Calculated properties

phase III potassium nitrate by r2SCAN → dE_g/dP 7.7 meV/GPa, calculated bandgap volume deformation potential αV -0.11 eV, calculated derivative of the smallest direct gap with respect to ln V -0.11 eV, K 14.7 GPa
Cu3ScO6 (space group Cmmm) by r2SCAN → dE_g/dP -0.5 meV/GPa, calculated bandgap volume deformation potential αV 0.09 eV, calculated derivative of the smallest direct gap with respect to ln V 0.20 eV, normalized volume derivative of the magnetic moment, (V/M)(dM/dV) 0.00, K 192 GPa
ZnNiScO4 (space group C2/c) by r²SCAN+U → dE_g/dP -1.5 meV/GPa, calculated bandgap volume deformation potential αV 0.26 eV, calculated derivative of the smallest direct gap with respect to ln V 0.23 eV, normalized volume derivative of the magnetic moment, (V/M)(dM/dV) 1.04, K 169 GPa
Fe-1212 (Sr2YCu2FeO7) (space group Ima2, No. 46) by r²SCAN+U → dE_g/dP 1.4 meV/GPa, calculated bandgap volume deformation potential αV -0.17 eV, calculated derivative of the smallest direct gap with respect to ln V -1.80 eV, normalized volume derivative of the magnetic moment, (V/M)(dM/dV) 0.08, K 125 GPa